Computed values

InAl2BSb4 (R3m) by r²SCAN → density of states within about 0.2 eV of the Fermi energy 0.053 states/eV per atom
TaB3 (C2/m) by LDA → density of states within about 0.2 eV of the Fermi energy 0.169 states/eV per atom
rhombohedral CuSnS3 (R-3, #148) by HSE06+D3(BJ) → density of states within about 0.2 eV of the Fermi energy 0.475 states/eV per atom
tetragonal MgTi2W (P4/mmm, #123) by N12 → density of states within about 0.2 eV of the Fermi energy 1.087 states/eV per atom, average v_F 2.512 10⁵ m/s, polycrystalline shear modulus in the Voigt-Reuss-Hill approximation 43.59 GPa, Hill Young's modulus E_H 114.3 GPa, C11 207.8 GPa, C12 93.70 GPa
orthorhombic ScYPt2 (Amm2, #38) by r2SCAN+rVV10 → density of states within about 0.2 eV of the Fermi energy 0.695 states/eV per atom, average v_F 4.326 10⁵ m/s
MoRu5Al4 (P4/mmm) by HSE → density of states within about 0.2 eV of the Fermi energy 0.539 states/eV per atom
tetragonal Hf2AgNi3Al2 (P-4m2, #115) by r2SCAN+rVV10 → density of states within about 0.2 eV of the Fermi energy 0.597 states/eV per atom
trigonal Pt3Ge2 (P-3m1, #164) by GGA-PBEsol (remark: doubtful: the cells may differ in a second way, such as a distortion that only some of them made, so their differences needn't come from the stated change) → density of states within about 0.2 eV of the Fermi energy 0.403 states/eV per atom, unscreened plasma energy averaged over polarisation directions 7.313 eV, intraband plasma energy for polarisation parallel to the basal plane 7.860 eV, ħω_p,c 6.074 eV, bulk resistivity × MFP, directional mean 8.753 10⁻¹⁶ Ω m², resistivity–mean free path product in the basal plane 7.624 10⁻¹⁶ Ω m²